DFT results

Within r2SCAN meta-GGA, an O atom (bonded to 1 In, 1 Ga and 1 Zn; 2.84 Å from the defect) at interstitial H (charge -1; as H on metal; nearest metals In at 1.8 Å, In at 2.0 Å, In at 3.3 Å, Zn at 3.4 Å and Ga at 3.4 Å) in InGaZnO<sub>4</sub> (amorphous, low density, 5.53 g/cm³) (remark: such values missed their lab check; a learned potential made the glass; usually not the lowest form at this charge) is found to have an oxygen-17 quadrupolar coupling C_Q of 4.61 MHz and an EFG asymmetry parameter η of 0.48.